{"formula": "CdMgTe2", "sg": "R3m", "xc": "PBEsol", "volume [Å³/atom]": 33.8}